First-principles data

Task: estimate the SevenNet-0+D3(BJ) (machine-learned potential) result for Be3 Hg1 S3 Se1 (space group P3m1, trigonal).
Answer: G<sub>H</sub> 29.29 GPa, VRH Young's modulus 76.76 GPa, C11 101.1 GPa, C12 42.47 GPa, C13 42.72 GPa and C33 161.8 GPa

Task: estimate the PET-OMAD-S (machine-learned potential) result for In4AlPSb4 (space group I-4m2).
Answer: G<sub>H</sub> 22.18 GPa, VRH Young's modulus 57.27 GPa, C11 80.28 GPa, C12 20.23 GPa, C13 36.27 GPa and C33 65.20 GPa

Task: estimate the r²SCAN result for CaMgTe2 (space group P4/mmm).
Answer: G<sub>H</sub> 28.44 GPa, VRH Young's modulus 70.16 GPa, highest zone-center phonon frequency of the computed cell 205.7 1/cm, formation energy referenced to the Fm-3m phases of CaTe and MgTe 55.04 meV per atom, Voigt-Reuss-Hill Poisson ratio ν<sub>VRH</sub> 0.233 and polycrystalline longitudinal elastic wave velocity v<sub>l</sub> 4.279 km/s

Q: What does Stillinger-Weber (force field) give for Cd2 Hg1 S3 Se1 Zn1 (space group Pm, monoclinic)?
A: The G<sub>H</sub> is 34.06 GPa, the VRH Young's modulus is 87.18 GPa, the highest zone-center phonon frequency of the computed cell is 418.1 1/cm, the formation energy referenced to the Pm phases of Cd<sub>3</sub>HgS<sub>3</sub>Se and Zn<sub>3</sub>HgS<sub>3</sub>Se is 10.54 meV per atom, the Voigt-Reuss-Hill Poisson ratio ν<sub>VRH</sub> is 0.280 and the polycrystalline longitudinal elastic wave velocity v<sub>l</sub> is 4.427 km/s.

Task: estimate the PET-OMat-S (machine-learned potential) result for Ir4 Ni1 (space group R-3m, rhombohedral).
Answer: G<sub>H</sub> 179.4 GPa, VRH Young's modulus 449.2 GPa, C11 580.2 GPa, C12 180.9 GPa, C13 160.0 GPa and C33 559.1 GPa

Task: estimate the HSE result for Bi1 Ca1 N1 (space group Pmmn, orthorhombic).
Answer: G<sub>H</sub> 24.17 GPa, VRH Young's modulus 62.94 GPa, Voigt-Reuss-Hill Poisson ratio ν<sub>VRH</sub> 0.302, polycrystalline longitudinal elastic wave velocity v<sub>l</sub> 3.574 km/s, polycrystalline shear wave velocity 1.904 km/s and θ<sub>D</sub>^el 226.6 K

Task: estimate the MACE-MPA-0 (machine-learned potential) result for ZnYGaSn (space group Pmmm).
Answer: G<sub>H</sub> 35.44 GPa, VRH Young's modulus 89.21 GPa, Voigt-Reuss-Hill Poisson ratio ν<sub>VRH</sub> 0.259, polycrystalline longitudinal elastic wave velocity v<sub>l</sub> 4.030 km/s, polycrystalline shear wave velocity 2.300 km/s and θ<sub>D</sub>^el 274.8 K

Q: What does PET-OMat-S (machine-learned potential) give for Au3 Ru1 (space group Pm-3m, cubic)?
A: The G<sub>H</sub> is 23.63 GPa, the VRH Young's modulus is 67.18 GPa, the C11 is 156.0 GPa, the C12 is 135.6 GPa, the C44 is 41.09 GPa and the Voigt-Reuss-Hill Poisson ratio ν<sub>VRH</sub> is 0.421.

Task: estimate the GGA-PBEsol result for Bi1 K2 Na1 (space group F-43m, cubic).
Answer: G<sub>H</sub> 7.60 GPa, VRH Young's modulus 19.53 GPa, C11 21.24 GPa, C12 12.01 GPa, C44 10.63 GPa and Voigt-Reuss-Hill Poisson ratio ν<sub>VRH</sub> 0.284

Task: estimate the PET-OMat-S (machine-learned potential) result for Ni2B (space group C2/m).
Answer: G<sub>H</sub> 86.86 GPa, VRH Young's modulus 231.8 GPa, Voigt-Reuss-Hill Poisson ratio ν<sub>VRH</sub> 0.335, polycrystalline longitudinal elastic wave velocity v<sub>l</sub> 6.631 km/s, polycrystalline shear wave velocity 3.306 km/s and θ<sub>D</sub>^el 532.3 K

Q: What does r²SCAN give for As1 Ca1 Mg1 P1 Sr1 (space group Cmc2<sub>1</sub>, orthorhombic)?
A: The G<sub>H</sub> is 33.21 GPa, the VRH Young's modulus is 80.72 GPa, the Voigt-Reuss-Hill Poisson ratio ν<sub>VRH</sub> is 0.215, the polycrystalline longitudinal elastic wave velocity v<sub>l</sub> is 5.235 km/s and the polycrystalline shear wave velocity is 3.153 km/s.

Task: estimate the MACE-MPA-0+D3(BJ) (machine-learned potential) result for PtSeSO8 (space group Cm).
Answer: G<sub>H</sub> 8.16 GPa, VRH Young's modulus 20.85 GPa, highest zone-center phonon frequency of the computed cell 1210 1/cm, formation energy referenced to the C2/m phases of PtS<sub>2</sub>O<sub>8</sub> and PtSe<sub>2</sub>O<sub>8</sub> 5.047 meV per atom and Voigt-Reuss-Hill Poisson ratio ν<sub>VRH</sub> 0.277

Q: What does PET-OMat-S (machine-learned potential) give for ordered Hf<sub>0.25</sub>Ti<sub>0.75</sub>C (space group Cmmm, orthorhombic)?
A: The G<sub>H</sub> is 156.1 GPa, the VRH Young's modulus is 385.6 GPa, the Voigt-Reuss-Hill Poisson ratio ν<sub>VRH</sub> is 0.235, the polycrystalline longitudinal elastic wave velocity v<sub>l</sub> is 7.973 km/s, the polycrystalline shear wave velocity is 4.692 km/s and the θ<sub>D</sub>^el is 699.6 K.

Q: What does PET-MAD-S 1.6 (machine-learned potential) give for In1 Ti7 (space group Fm-3m, cubic)?
A: The G<sub>H</sub> is 50.43 GPa, the VRH Young's modulus is 129.8 GPa, the C11 is 139.9 GPa, the C12 is 82.05 GPa, the C44 is 73.18 GPa and the Voigt-Reuss-Hill Poisson ratio ν<sub>VRH</sub> is 0.286.

Q: What does DFT-LDA give for Pb3 S1 Se2 (space group C2/c, monoclinic)?
A: The G<sub>H</sub> is 34.94 GPa, the VRH Young's modulus is 87.96 GPa, the Voigt-Reuss-Hill Poisson ratio ν<sub>VRH</sub> is 0.259, the polycrystalline longitudinal elastic wave velocity v<sub>l</sub> is 3.538 km/s, the polycrystalline shear wave velocity is 2.019 km/s and the θ<sub>D</sub>^el is 224.9 K.

Q: What does HSE give for Ni2 Sc3 Zn1 (space group P4/mmm, tetragonal)?
A: The G<sub>H</sub> is 50.10 GPa, the VRH Young's modulus is 128.3 GPa, the C11 is 171.3 GPa, the C12 is 71.43 GPa, the C13 is 63.06 GPa and the C33 is 142.8 GPa.

Q: What does PET-OMAD-S (machine-learned potential) give for SrBaAgBi (space group F-43m)?
A: The G<sub>H</sub> is 17.38 GPa, the VRH Young's modulus is 44.03 GPa, the C11 is 58.75 GPa, the C12 is 17.85 GPa, the C44 is 15.58 GPa and the Voigt-Reuss-Hill Poisson ratio ν<sub>VRH</sub> is 0.267.

Q: What does PET-OMat-S (machine-learned potential) give for Ti4Ga3Si5 (space group Cm)?
A: The G<sub>H</sub> is 84.27 GPa, the VRH Young's modulus is 203.1 GPa, the Voigt-Reuss-Hill Poisson ratio ν<sub>VRH</sub> is 0.205, the polycrystalline longitudinal elastic wave velocity v<sub>l</sub> is 6.759 km/s, the polycrystalline shear wave velocity is 4.117 km/s and the θ<sub>D</sub>^el is 548.3 K.

Task: estimate the MACE-MPA-0+D3(BJ) (machine-learned potential) result for Be1 Cd4 Te5 (space group R3m, rhombohedral).
Answer: G<sub>H</sub> 11.80 GPa, VRH Young's modulus 32.47 GPa, C11 61.13 GPa, C12 33.61 GPa, C13 31.18 GPa and C33 81.49 GPa

Q: What does PET-OMat-S (machine-learned potential) give for Cu1 P1 Pt1 S2 (space group Cmc2<sub>1</sub>, orthorhombic)?
A: The G<sub>H</sub> is 52.87 GPa, the VRH Young's modulus is 137.1 GPa, the Voigt-Reuss-Hill Poisson ratio ν<sub>VRH</sub> is 0.297, the polycrystalline longitudinal elastic wave velocity v<sub>l</sub> is 5.130 km/s, the polycrystalline shear wave velocity is 2.757 km/s and the θ<sub>D</sub>^el is 357.2 K.

Q: What does PET-OMat-S (machine-learned potential) give for Nb1 Si4 V1 W2 (space group Pmm2, orthorhombic) (remark: doubtful: it relaxed to a cell whose proportions differ from the given one's by over 8%)?
A: The G<sub>H</sub> is 43.53 GPa, the VRH Young's modulus is 121.0 GPa, the Voigt-Reuss-Hill Poisson ratio ν<sub>VRH</sub> is 0.390, the polycrystalline longitudinal elastic wave velocity v<sub>l</sub> is 5.276 km/s, the polycrystalline shear wave velocity is 2.243 km/s and the θ<sub>D</sub>^el is 306.3 K.

Task: estimate the PET-MAD-S 1.6 (machine-learned potential) result for Ca1 Li1 N1 (space group P4<sub>2</sub>/mmc, tetragonal).
Answer: G<sub>H</sub> 41.27 GPa, VRH Young's modulus 102.8 GPa, C11 147.7 GPa, C12 29.75 GPa, C13 31.68 GPa and C33 126.9 GPa

Task: estimate the MACE-MPA-0+D3(BJ) (machine-learned potential) result for Ba2 Bi1 Ga1 O6 (space group Fm-3m, cubic).
Answer: G<sub>H</sub> 62.75 GPa, VRH Young's modulus 160.8 GPa, C11 189.8 GPa, C12 88.73 GPa, C44 72.51 GPa and Voigt-Reuss-Hill Poisson ratio ν<sub>VRH</sub> 0.281

Q: What does Stillinger-Weber (force field) give for Hg1 S1 Te2 Zn2 (space group Imm2, orthorhombic)?
A: The G<sub>H</sub> is 21.80 GPa, the VRH Young's modulus is 58.54 GPa, the Voigt-Reuss-Hill Poisson ratio ν<sub>VRH</sub> is 0.343, the polycrystalline longitudinal elastic wave velocity v<sub>l</sub> is 3.795 km/s, the polycrystalline shear wave velocity is 1.856 km/s and the θ<sub>D</sub>^el is 206.7 K.